Calculated properties

crystal, system, functional, remark, result
fluorinated (-111)-oriented slab of monoclinic HfO2 with 18.3 × 10¹⁴ fluorine atoms per cm², "reaction HfCl3* + F* + HCl(g) → HfCl4* + HF(g) at a top Hf atom (originally bonded to 6 F; already out on the surface, 6.3 Å from its lattice site), rebuilt surface, 1.31 nm² simulation cell", r2SCAN+rVV10, "not checked against measurements; a state may be metastable; includes a rearrangement of the surface; the surface has many rebuilt forms, and lower ones may exist; the surface is metastable, as it has a lower form", reaction energy of the ligand's uptake 0.47 eV
AlH2(acac)* → AlH2* + acac* on Ir(111), acac: acetylacetonate, harmonic transition-state theory on r2SCAN+rVV10//rev-vdW-DF2, "the same calculation in rev-vdW-DF2 missed its lab check on barriers; a bond is so stretched that an adsorbate may be little more than its pieces; the barrier may be far too high, as the path may not begin at the reactant's lowest pose", "log10 of the forward rate constant in s⁻¹ (200 °C) -13.3; log10 of the forward rate constant in s⁻¹ (300 °C) -9.0; log10 of the forward rate constant in s⁻¹ (400 °C) -6.0; log10 of the backward rate constant in s⁻¹ (300 °C, per site at unit coverages) 4.8"
uncovered (111) face of palladium, "adsorbed product of the step SiH4 → SiH3* + H*, areal coverage of 0.95 per square nanometer", r2SCAN on r2SCAN+rVV10 geometries, the product may have lower forms, work function with the adsorbate 5.04 eV
gaseous ZnMe(OEt), name: ethoxo(methyl)zinc, binary-encounter-Bethe (BEB) theory on G0W0 levels//ωB97X-D3(BJ), this method missed its lab check, peak total electron-impact ionization cross section 13.7 Å²